Formula  Case  Functional  Remark  Result
otherwise Br-passivated Si(001)-2×1 surface  reaction SiH2Cl2(g) → SiHCl2* + H* (dissociative adsorption) at the two atoms of one dimer (bare Si and bare Si), surface cell area 2.36 nm²  HSE06-D3(BJ)//r²SCAN+rVV10  r2SCAN+rVV10 missed its lab check on barriers  forward reaction barrier from the adsorbed state 0.41 eV; energy of the transition state above the separated reactants -0.45 eV; E_a,rev 1.93 eV; overall energy barrier (largest rise from any state to a later one) 0.41 eV
α-cristobalite SiO2(101) with 4.9 F per nm²  etch step (*O)2SiF2 + CH3F(g) → (*O)SiF3 + *OCH3 (CH3F breaking the Si-O back bond; once the site has reacted with 1 HF), 1.63 nm² cell  rev-vdW-DF2//r²SCAN+rVV10  r2SCAN+rVV10 missed its lab check on barriers  ΔE‡ relative to the adsorbed reactants 2.46 eV; ΔE_TS vs. isolated reactants 2.22 eV; E_a,rev 2.51 eV; overall energy barrier (largest rise from any state to a later one) 2.46 eV